Computed values

[vdW-DF3-opt1] Al3Sc4N7 (Cm), neutral N vacancy (VN) (site 3 of 7), 42-atom supercell, elemental reference states (remark: doubtful: it includes the strain energy of another functional's geometry): ΔE_f = 3.93 eV
[optB86b-vdW] AgPt7 (Fm-3m), neutral Pt vacancy (VPt) (next to 2 Ag and 10 Pt), 32-atom supercell, Ag-rich conditions (remark: doubtful: it includes the strain energy of another functional's geometry): ΔE_f = 1.29 eV
[HSE06] Al6As5Sb (C222), neutral Sb-on-Al antisite (next to 4 As), 24-atom cell, from the pure elements (remark: doubtful: it includes the strain energy of another functional's geometry): ΔE_f = 3.02 eV
[optB88-vdW] Zr4GeP2 (P21/m), neutral H interstitial, 28-atom cell, from the pure elements (remark: doubtful: it includes the strain energy of another functional's geometry): ΔE_f = -0.89 eV